{"compound": "ordered Ga₀.₇₅Al₀.₂₅N(110) surface", "space_group": "P-43m", "system": "top layer GaAlN₂, then Ga₂N₂, from the bulk band edges", "method": "DFT (r2SCAN)", "ionization potential [eV]": 6.11}
{"compound": "Ca₂Ge₀.₆₂₅Si₀.₃₇₅O₄", "space_group": "Pnma", "system": "substitutionally disordered alloy", "method": "hybrid DFT (HSE06)", "calculated bandgap [eV]": 5.56}
{"compound": "Ni20Ga3B6", "space_group": "Fm-3m", "system": "dilute Al solute", "method": "DFT (r2SCAN)", "remark": "it replaces Ga; with a chemical potential of -1.01 eV for the replaced atom", "dissolution energy from the elemental solute [eV]": -1.86}
{"compound": "Li₂PtI₆O₁₈", "space_group": "P3", "system": "O vacancy defect, defect at 3d (0.22, 0.12, 0.22), referenced to the host's decomposition phases", "method": "r²SCAN with HSE06 band edges", "remark": "further charges may be stable", "E_f(q = +2, EF = E_VBM) [eV]": -1.36, "E_f(q = +1, EF = E_VBM) [eV]": 0.04, "E_f(q = 0, EF = E_VBM) [eV]": 1.46}
{"compound": "barium yttrium tantalate", "space_group": "Fm-3m", "system": "substitutional Ti on the Ta site", "method": "r²SCAN with HSE06 band edges", "remark": "The perfect crystal gains by a distortion that a defect or a carrier set off in another calculation, so it is probably unstable at 0 K, and these numbers are for the undistorted form", "emission FWHM at room temperature for electron capture in charge state 0 [eV]": 0.70}
{"compound": "Zn₄P₆S₁₈(001) surface", "space_group": "C2/m", "system": "top layer 3 S, then 2 S", "method": "r²SCAN+rVV10", "cleavage energy [meV/Å²]": 15.8, "average surface stress (fxx + fyy)/2 (positive in tension) [N/m]": 0.0}
{"compound": "MnZrGe(001) surface", "space_group": "Pnma", "system": "top layer a half-occupied layer of Mn, then Mn and, on the other side, top layer a half-occupied layer of Mn, then Ge", "method": "DFT (r2SCAN)", "mean surface excess energy per unit area [J m⁻²]": 1.98, "directionally averaged mean tensile surface stress f [N/m]": 1.2}
{"compound": "Ba₂Ta₆O₂₁Te₂(20-1) surface", "space_group": "C2/m", "system": "top layer a half-occupied layer of O, then O, from the bulk band edges", "method": "DFT (r2SCAN)", "electron affinity χ [eV]": 4.28}